GGA-PBE predicts that BaCaSb₄ (Pm) (under biaxial strain of +0.8% in the (001) plane) has a unit-cell edge length a of 4.900 angstrom, a unit-cell parameter b of 4.408 angstrom, a unit-cell parameter c of 9.432 angstrom, a mass per unit volume of 5.559 g/cm3, a mean nearest-neighbour distance of 3.126 angstrom and a minimum first-shell coordination distance d_min of Ca of 3.333 angstrom.
GGA-PBE predicts that CsAgO (I4/mmm) (started as I4/m) has an enthalpy of formation of -0.75 eV per atom.